Calculated properties

[SevenNet-l3i5 (machine-learned potential)] BaCa2Ni3Sn3Ge6 (Fmm2): v_t (polycrystal) = 1.660 km/s, Debye temperature from elastic wave velocities = 201.7 K